We ran transition-state theory on r²SCAN+rVV10 on the reaction [C4H9O3P]H* + MoOCl4 → [C4H9O3P]MoOCl3* + HCl at a full inhibitor layer of butylphosphonic acid (bound by BuPO3H2 → PC4H10O3* + ½ H2; 5.6 per nm²) on pristine TiN(100) (at a gas pressure of 10 Pa, in a 1.78 nm² simulation cell) (remark: not checked against measurements; each molecule is taken to wait as the bound ion; from a constrained structure, not a true saddle; its electronic state is in doubt; the adsorbed precursor is ionized, so this holds only at about one per cell; the final products' energy is unknown; with estimated vibrations) and found that its log10(r_net / s⁻¹) per site at 250 °C, competing reactions neglected is -48.2, its log10(r_net / s⁻¹) per site at 400 °C, competing reactions neglected is -37.4 and its log10(r_net / s⁻¹) per site at 550 °C, competing reactions neglected is -30.9.
When a slab of Pca2_1 Hf0.5Zr0.5O2(001) in contact on both sides with the Co face of short-circuited CoSi2(001) electrodes (8 cation planes thick, ordered alloy, fluorite-type CoSi2 strained to fit the film, abrupt single-domain model, polarization counted from cubic fluorite, planes counted from the interface that the polarization points away from) is calculated with r²SCAN+rVV10 (remark: not checked against measurements; the electrode is strained by up to 5.1%), the mean net Bader charge on the cations of cation layer 7 is 2.67 e and the mean net Bader charge on the cations of cation layer 8 is 2.41 e.
When Hf0.5Zr0.5O2:Sm (6.25 cat%) in the monoclinic P21/c phase with compensating V_O on 1.56% of sites (zero stress, one Hf15Zr15Sm2O63 special quasirandom structure (SQS)) is calculated with GGA-PBEsol (remark: not checked against measurements), the pseudocubic lattice parameter, shortest axis is 5.157 Å, the median of the three pseudocubic lattice parameters is 5.205 Å and the longest pseudocubic axis is 5.320 Å.
When the reaction CH3CH2OH* + Cl* → CH3CH2O* + HCl* on the Cu(111) surface is calculated with harmonic transition-state theory on RPBE//rev-vdW-DF2 (remark: a lower minimum lies just before the saddle), the lg(k_f/s⁻¹) at 200 °C, site-normalised, unit coverages is 1.6, the lg(k_f/s⁻¹) at 300 °C, site-normalised, unit coverages is 3.6 and the lg(k_f/s⁻¹) at 400 °C, site-normalised, unit coverages is 5.0.